{"compound": "SnSr2S3", "space_group": "#71", "method": "r2SCAN+rVV10", "B_0 [GPa]": 56}